Computed values

With rev-vdW-DF2, we obtain for NH2NH adsorbed on Mo(321) precovered with 1.2 PhEt per nm² (1.67 nm² cell, PhEt: ethylbenzene) (remark: this method missed its lab check on clean surfaces; the clean surface's cell may differ in width) a change in adsorption energy from the clean surface (positive if weaker) of 0.09 eV.
Calculations on H2O adsorbed on Ru(10-15) precovered with 5.9 C2H5 per nm² (1.35 nm² cell) with rev-vdW-DF2 (remark: this method missed its lab check on clean surfaces; the layer has a lower arrangement that the search missed; the search may have missed a lower arrangement of the layer; it binds differently on the clean surface) yield a change in adsorption energy from the clean surface (positive if weaker) of 0.50 eV.
With r²SCAN+rVV10//rev-vdW-DF2, we obtain for N2H4/Ir(211) with 1.6 acac nm⁻² preadsorbed (1.82 nm² cell, acac: acetylacetonate) (remark: the same calculation in rev-vdW-DF2 missed its lab check on clean surfaces; the layer rearranges into a higher form than its reference, and a lower one may exist; the layer has a lower arrangement that the search missed; the search may have missed a lower arrangement of the layer; the clean surface's cell may differ in width) a change in adsorption energy from the clean surface (positive if weaker) of 0.04 eV.
With RPBE//rev-vdW-DF2, we obtain for CH3 on the Rh(111) surface at a hexafluoroacetylacetonate precoverage of 1.3 nm⁻² (1.57 nm² cell, hfac: hexafluoroacetylacetonate) (remark: the same calculation in rev-vdW-DF2 missed its lab check on clean surfaces; the clean surface's cell may differ in width) a change in adsorption energy from the clean surface (positive if weaker) of -0.10 eV.